DFT-r2SCAN run on a-InGaZnO4, In atom (bonded to 5 O; 3.52 Å from the defect) at interstitial H (charge -1; as H on metal; nearest metals Ga at 1.6 Å, Zn at 1.8 Å, Ga at 2.9 Å, In at 3.0 Å and Ga at 3.2 Å) (remark: not checked against measurements; a learned potential made the glass; usually not the lowest form at this charge; without the cell's charged background, about 0.2 eV higher per unit of positive charge; with the core hole its sign may differ) finished: initial-state In 1s core-level binding energy shift relative to the In average in the defect-free film = -0.20 eV, initial-state indium 1s core-electron binding energy minus that of the same atom without the defect = -0.21 eV
DFT-r2SCAN run on amorphous InGaZnO_x (In/Ga/Zn molar ratio 5/1/6), In atom (bonded to 6 O; 2.56 Å from the defect) at interstitial H (charge -1; as a hydroxyl; nearest metals In at 2.5 Å, In at 2.6 Å, Zn at 2.6 Å, Zn at 2.7 Å and In at 2.9 Å) (remark: not checked against measurements; a learned potential made the glass; it may ionize in a larger cell; metals trap two of the electrons, and in HSE06 such forms are almost never as stable as charge +1; includes a lasting rearrangement of the glass; without the cell's charged background, about 0.2 eV higher per unit of positive charge; with the core hole its sign may differ) finished: initial-state In 1s core-level binding energy shift relative to the In average in the defect-free film = 0.00 eV, initial-state indium 1s core-electron binding energy minus that of the same atom without the defect = 0.19 eV